DFT results

compound & case & theory & remark & result \\
\hline
amorphous SiO$_2$ with 4.1×10¹⁴ OH/cm² & reaction O-[C3H9Si]* + GaCl3 → O-GaCl2* + [C3H9Si]Cl at a full inhibitor layer of (dimethylamino)trimethylsilane (bound by SiMe3(NMe2) + H* → SiC3H9* + C2H7N; 2.8 per nm²), less one molecule per cell,, supercell area of 1.45 nm² & r²SCAN+rVV10 & not checked against measurements; one patch of a glass that a learned potential made; the slab has a lower form & transition-state energy (relative to the separated reactants) 0.49 eV; activation barrier (from the adsorbed state) 1.58 eV; reaction energy (from the separated reactants to the adsorbed products) -0.37 eV; reaction energy (from the separated reactants to the separated products) -0.10 eV \\
Cu(110) (clean surface) & bis(ethylcyclopentadienyl)ruthenium adsorbed on a full inhibitor layer of (dimethylamino)trimethylsilane (bound by SiMe3(NMe2) → SiC5H14N* + ½ H2; 1.9 per nm²), supercell area of 1.08 nm² & r²SCAN+rVV10 & - & shortest distance from the molecule's H to an inhibitor's H 2.04 Å; height of the precursor's Ru above the undisturbed layer's top heavy atom 1.2 Å; net Bader charge of the adsorbed molecule 0.00 e \\
amorphous HfO$_2$ with 6.7×10¹⁴ OH/cm² & tetrakis(dimethylamido)hafnium adsorbed on a full inhibitor layer of butanoic acid (bound by nPrCOOH + OH* → C4H7O2* + H2O; 5.0 per nm²), less one molecule per cell,, 10 Pa gas pressure, 1.19 nm² cell & transition-state theory on rev-vdW-DF2//r²SCAN+rVV10 & not checked against measurements; one patch of a glass that a learned potential made; with estimated vibrations & log10 of the equilibrium fractional coverage by the intact molecule, ignoring reactions (250 °C) -9.2 \\
Si(110) at 1 ML H coverage (one H on every top-layer Si) & reaction Si-H* + HfCp(NMe2)3 → Si-Hf(C5H5)(NMe2)2* + HNMe2 (HfCp(NMe2)3 = (cyclopentadienyl)tris(dimethylamido)hafnium), supercell area of 1.25 nm² & ωB97M-V//r²SCAN+rVV10 & r2SCAN+rVV10 missed its lab check on barriers; a higher saddle may lie on the way & activation barrier (from the adsorbed state) 0.88 eV; transition-state energy (relative to the separated reactants) 0.13 eV \\
W(110) (clean surface) & reaction C8H20NSi* → CH2* + C7H18NSi* at a full inhibitor layer of butyl(dimethylamino)dimethylsilane (bound by SiMe2(nBu)(NMe2) → SiC8H20N* + ½ H2; 2.0 per nm²), supercell area of 1.48 nm² & optB88-vdW//r²SCAN+rVV10 & r2SCAN+rVV10 missed its lab check on layers' densities and losses; the products may lie far above their lowest places & reaction energy (to the adsorbed products) -0.72 eV \\
Mo(110) + (2×1)-O(3-fold hollow) at θ = 1/2 & reaction MoCl5 → MoCl4* + Cl* at a full inhibitor layer of butanethiol (bound by BuSH → C4H9S* + ½ H2; 5.0 per nm²), less one molecule per cell,, supercell area of 1.82 nm² & rev-vdW-DF2//r²SCAN+rVV10 & not checked against measurements; an unconfirmed saddle; the reference layer relaxed to a lower form & transition-state energy (relative to the separated reactants) -1.02 eV \\
a-Al$_2$O$_3$ with 7.2 F/nm² & reaction F* + HfCl4 → Cl* + HfFCl3, 10 Pa gas pressure, 1.11 nm² cell & transition-state theory on ωB97M-V//r²SCAN+rVV10 & r2SCAN+rVV10 missed its lab check on sticking probabilities; a higher saddle may lie on the way; a lower path may exist; includes a rearrangement of the surface; one patch of a glass that a learned potential made; other bonds change too; the product can fall back, so it assumes a further step that takes 1 s; the saddle may be that of another motion; the slab has a lower form & log10 of the net rate per site in s⁻¹, ignoring competing reactions (150 °C) 0.4; log10 of the net rate per site in s⁻¹, ignoring competing reactions (250 °C) 3.0; log10 of the net rate per site in s⁻¹, ignoring competing reactions (450 °C) 3.8 \\
β-Si3N4(0001) with 6.0 Si-H and 6.0 NH per nm² & reaction Si-H* + Ru(tmm)(CO)3 → Si-Ru(CO)3(tmm·H)* (Ru(tmm)(CO)3 = tricarbonyl(trimethylenemethane)ruthenium), 1.50 nm² cell, gas at 10 Pa & transition-state theory on r²SCAN+rVV10 & this method missed its lab check on sticking probabilities; from a constrained structure, not a true saddle; the product can fall back, so it assumes a further step that takes 1 s; with estimated vibrations & log10 of the net rate per site in s⁻¹, ignoring competing reactions (150 °C) -20.1; log10 of the net rate per site in s⁻¹, ignoring competing reactions (250 °C) -18.0; log10 of the net rate per site in s⁻¹, ignoring competing reactions (350 °C) -17.4; log10 of the net rate per site in s⁻¹, ignoring competing reactions (450 °C) -17.0 \\
amorphous InGaZnO$_4$ with 6.9×10¹⁴ OH/cm² & reaction MoF6 → MoF5* + F* (with one of the surface's O pulled off it and onto the Mo), 10 Pa gas pressure, 1.16 nm² cell & transition-state theory on rev-vdW-DF2//r²SCAN+rVV10 & this method missed its lab check on sticking probabilities; a lower, reacted state exists; an approximate top, which may be no true saddle; includes a rearrangement of the surface; one patch of a glass that a learned potential made; other bonds change too; the saddle covers only part of the step; the saddle may be that of another motion; the slab has a lower form; with estimated vibrations & Arrhenius activation energy of the reaction from the adsorbed state (250 °C) 0.07 eV; log10 of the rate constant of the reaction from the adsorbed state in s⁻¹ (250 °C) 12.8; log10 of the forward rate per site in s⁻¹, ignoring the reverse reaction (250 °C) 4.2 \\
Ru(0001) (clean surface) & reaction [C7H7N]H* + Ru(EtCp)2 → [C7H7N]Ru(EtCp)* + EtCpH (Ru(EtCp)2 = bis(ethylcyclopentadienyl)ruthenium) at a full inhibitor layer of p-toluidine (bound by toluidine → C7H8N* + ½ H2; 1.9 per nm²), supercell area of 1.57 nm² & r²SCAN+rVV10 & - & Bader charge of the reacting N atom at the transition state -1.23 e; Bader charge of the reacting H atom at the transition state 0.21 e; Bader charge of the reacting Ru atom at the transition state 0.83 e; Bader charge of the reacting C atom at the transition state -0.10 e \\
wz-CoO(0001) with 5.7 bridging OH nm⁻², as a model of the native oxide on cobalt & reaction Ru(tmm)(CO)3 → C7H5O3Ru* + H* (by C-H scission, and then H2O leaves to the gas; Ru(tmm)(CO)3 = tricarbonyl(trimethylenemethane)ruthenium) at a full inhibitor layer of aniline (bound by aniline + OH* → C6H6N* + H2O; 3.6 per nm²), 10 Pa gas pressure, 1.40 nm² cell & transition-state theory on optB88-vdW//r²SCAN+rVV10 & not checked against measurements; an upper limit; assumes that the by-product leaves freely; from a constrained structure, not a true saddle; other bonds change too; the final products' energy is unknown; the product isn't quite the equation's; this method nearly closes the oxide's gap; with estimated vibrations & log10 of the net rate per site in s⁻¹, ignoring competing reactions (150 °C) -12.9; log10 of the net rate per site in s⁻¹, ignoring competing reactions (250 °C) -10.6; log10 of the net rate per site in s⁻¹, ignoring competing reactions (350 °C) -9.0 \\
clean TiN(100) & reaction Mo(CO)6 → Mo(CO)5* + CO*, 10 Pa gas pressure, 1.16 nm² cell & transition-state theory on optB88-vdW//r²SCAN+rVV10 & r2SCAN+rVV10 missed its lab check on sticking probabilities; a higher saddle may lie on the way; an unconfirmed saddle & Arrhenius activation energy of the reaction from the adsorbed state (250 °C) 0.51 eV; log10 of the rate constant of the reaction from the adsorbed state in s⁻¹ (250 °C) 8.8; log10 of the reverse rate constant in s⁻¹ (250 °C) 1.5; log10 of the forward rate per site in s⁻¹, ignoring the reverse reaction (250 °C) 4.1 \\
amorphous WO3 with 4.1 OH per nm² (a model of tungsten's native oxide), carrying the product of O-H* + Ru(EtCp)(NC4H4) → O-Ru(EtCp)* + pyrrole & H2 adsorbed, 1.46 nm² cell & transition-state theory on HSE06-D3(BJ)//r²SCAN+rVV10 & not checked against measurements; includes a rearrangement of the surface; one patch of a glass that a learned potential made; the reference surface relaxed to a lower form & Arrhenius activation energy of molecular desorption (250 °C) 0.51 eV; log10 of the rate constant of molecular desorption in s⁻¹ (150 °C) 9.2; log10 of the rate constant of molecular desorption in s⁻¹ (250 °C) 10.3; log10 of the rate constant of molecular desorption in s⁻¹ (350 °C) 11.1; log10 of the rate constant of molecular desorption in s⁻¹ (450 °C) 11.7 \\
bare c-TaN(100) (distorted) & reaction Ru(dmbd)(CO)3 → RuC9H10O3* (in which its C bonds to the surface's N; Ru(dmbd)(CO)3 = tricarbonyl(2,3-dimethylbutadiene)ruthenium), supercell area of 1.54 nm² & optB88-vdW//r²SCAN+rVV10 & r2SCAN+rVV10 missed its lab check on barriers; a structure isn't fully relaxed; its electronic state is in doubt; the ideal slab's distortion is peculiar to this cell & transition-state energy (relative to the separated reactants) -1.55 eV \\
OH-terminated disordered RuO$_2$ layer on Ru(0001) at 3.8 OH/nm², modelling native ruthenium oxide & trichloro(cyclopentadienyl)hafnium adsorbed, supercell area of 1.57 nm² & optB88-vdW//r²SCAN+rVV10 & not checked against measurements; a structure isn't fully relaxed; includes a change of the surface's moments; its electronic state is in doubt; one patch of a glass that a learned potential made & molecular adsorption energy (negative if bound) -1.89 eV \\
a-MoO$_3$ with 4.1 OH/nm² (Mo native oxide model) & reaction [C4H9S]* + Ru(tmm)(CO)3 → [C4H9S]Ru(tmm)(CO)2* + CO (Ru(tmm)(CO)3 = tricarbonyl(trimethylenemethane)ruthenium) at a full inhibitor layer of butanethiol (bound by BuSH + OH* → C4H9S* + H2O; 4.1 per nm²), less one molecule per cell,, supercell area of 1.46 nm² & rev-vdW-DF2//r²SCAN+rVV10 & not checked against measurements; from a constrained structure, not a true saddle; one patch of a glass that a learned potential made & transition-state energy (relative to the separated reactants) 1.27 eV; activation barrier (from the adsorbed state) 1.97 eV \\